zinc-blende GaP (F-43m), Tc on Ga's site, in its lowest form at each charge; HSE06 (remark: it may have changed its form; not checked against measurements); change in formation energy at +1% strain under uniaxial stress along [110] in the most favourable orientation (charge -1, Fermi level at the valence band top) -74 meV